We ran r²SCAN+rVV10 on a surface Co atom (bonded to H and 7 Si; 0.6 Å below the adsorbate-free surface's top heavy atom) beside reacted H2Se (split into HSe (on Co and Si) and H (on Co)) on bare CoSi2(111), ending in a Si-Co-Si trilayer (coverage 0.91 per nm²) (remark: other products may be lower) and found that its d_Co-H is 1.58 Å, its shortest Co–Si bond length is 2.23 Å and its maximum Co–Si bond length is 2.36 Å.

When a surface Co atom (bonded to H and 9 Co, and to S of the adsorbate; 0.1 Å above the adsorbate-free surface's top heavy atom) beside the adsorbed product of the step EtSH → SEt* + H* (EtSH dissociates at a bond to H) on bare Co(0001) (coverage 1.19 per nm²) is calculated with r²SCAN+rVV10 (remark: the product may have lower forms), the d_Co-H is 1.73 Å, the shortest Co–Co bond length is 2.44 Å, the longest Co-Co bond distance is 2.55 Å and the Co–S bond length to the adsorbate is 2.27 Å.